## Sn3Ge3Se5Te [P4mm]
DFT-HSE06 results
theoretical electronic band gap: 0.42 eV

## Zn2Sn3MgO6 [Cmm2]
rev-vdW-DF2 results
theoretical electronic band gap: 0.73 eV

## C6H12O6Re2S2 [P-1], at 2 GPa
DFT-HSE06 results
theoretical electronic band gap: 3.16 eV

## InGaSb2 [Cmmm]
DFT-r2SCAN results
remark: doubtful: it relaxed to a cell whose proportions differ from the given one's by over 8%
theoretical electronic band gap: 0.00 eV
measured: Ga0.5In0.5Sb (alloy, F-43m): band gap 0.34 eV